Simulation summary

Formula; Space group; Case; Method; Remark; Result
monoclinic hafnium dioxide; #14; complex of In on the Hf site and an O vacancy defect, charge +2, spin 1/2, on the O site with 3 Hf at a mean 2.08 Å, about C1 symmetry, nucleus: Hf with 7 O at 2.04 to 2.26 Å, 4.56 Å from the atom with the most spin; HSE06; the isotropic part lacks core polarization; "A_iso(¹⁷⁷Hf) 2.31 MHz; ¹⁷⁷Hf dipolar HFC A_dip (A∥ = A_iso + 2A_dip) 1.50 MHz"
amorphous SiO2 with 4.1 × 10¹⁴ Si-CH3 groups/cm²; -; etch step (*O)2Si(CH3)2 + HF(g) → (*O)2SiF(CH3) + CH4(g) (HF replacing CH3), at the Si that starts bonded to O at 1.64, O at 1.65, C at 1.84 and C at 1.85 Å, whose 1.84 Å bond breaks, 1.45 nm² cell; r2SCAN+rVV10; "not checked against measurements; may include the release of crowding strain; one patch of a glass that a learned potential made; one site of one small amorphous model"; "E_rxn (non-interacting products minus non-interacting reactants) -2.34 eV; energy of reaction from infinitely separated reactants to surface-bound products prior to desorption -2.42 eV; energy required to desorb the volatile reaction product 0.08 eV"
surface reaction CHCHO(ads) + O(ads) → CHCO(ads) + OH(ads) on Rh(211); -; -; RPBE//rev-vdW-DF2; -; activation energy relative to the separately adsorbed reactants 1.81 eV
reaction SiF3-SiH3 + F⁻ (Si-Si cleavage, aqueous, Si cluster model); -; 3 further explicit waters, etchant at 1 mol/L, associative path; DLPNO-CCSD(T)/CBS//B3LYP-D4 plus ωB97M-V/SMD solvation; this method missed its lab check; "free energy of the pre-reaction complex with respect to the isolated reactants at 25 °C 49.9 kJ mol⁻¹; ΔG for forming the first intermediate, an adduct, from the separate reactants at 25 °C -18.5 kJ mol⁻¹; ΔG of TS2 vs. separated reactants (Si–O formation, 25 °C) 5.0 kJ mol⁻¹; G(INT2, adduct) − G(separated reactants) at 25 °C 1.1 kJ mol⁻¹; Gibbs energy of the third transition state relative to the separated reactants (Si-Si breaks and 2 H transfers, 25 °C) 63.4 kJ/mol; Gibbs free energy of the product complex relative to the separated reactants at 25 °C -136.4 kJ mol⁻¹"
O2 at the S site of a free-standing CdI2-type (1T) HfS2 monolayer; -; -; dielectric-dependent range-separated hybrid r2SCAN; "depends on the cell's size; one charge is never the lowest in HSE06 (negative U); such values missed their lab check"; "(0/1-) level relative to the valence band maximum 2.73 eV; (0/1-) level's depth below the conduction band minimum 0.32 eV; vacuum-aligned ε(0/-1) -4.76 eV"
cleavage of the Y–O bond by aqueous OH⁻ in the Y(OH)2(H2O)-OY(OH)2(H2O) cluster model of Y2O3; -; 3 further explicit waters, etchant at 1 mol/L, hydrolysis; ωB97M-V/SMD//B3LYP-D4; "this method missed its lab check; the change with temperature is unreliable; the metal has fewer neighbors than in many solids, so may react far more easily than its film; the metal may hold too few waters; ωB97M-V's barriers on metals are below measured ones; forms with a further bridge, which can be much lower, were left out"; "maximum Gibbs energy rise from the reactants or any minimum to a later transition state at 80 °C 38.3 kJ mol⁻¹; log10 of the reaction rate per bond in 1/s from the Eyring equation at 80 °C with 1 M etchant 7.2"
an isolated pair of neutral C and S atoms; -; lowest electronic state found, head-on collision, by centre-of-mass energy; scalar-relativistic ωB97M-V; not checked against measurements; "distance of closest approach at 1 eV 1.150 angstrom; distance of closest approach at 3 eV 1.122 angstrom; distance of closest approach at 10 eV 1.047 angstrom; distance of closest approach at 30 eV 0.921 angstrom; distance of closest approach at 100 eV 0.712 angstrom; distance of closest approach at 300 eV 0.483 angstrom"
the gas-phase ion-pair formation e⁻ + Sn(tBu) → Sn⁻ + tBu⁺ + e⁻; -; -; r2SCAN-D4//ωB97X-D3(BJ); not checked against measurements; thermodynamic energy threshold E_thr at 0 K 6.99 eV